First-principles data

thermal ALD of Ir on Ir(111) from IrCl(CO)3, then CH3CH(CH3)OH, doses: 10 Pa for 2 s then 100 Pa for 10 s, with 5 s purges / a mean-field microkinetic model on RPBE//rev-vdW-DF2 (worse than guessing on published processes) (remark: this model missed its lab check; the model has no sink for the precursor's carbon, so any that stays limits growth; unlimited, CVD-like growth from an endless supply of gas) / net Ir gain per ALD cycle at a substrate temperature of 200 °C 0.39 atoms/nm² / net Ir gain per ALD cycle at a substrate temperature of 300 °C 19 atoms/nm² / net Ir gain per ALD cycle at a substrate temperature of 400 °C 700 atoms/nm²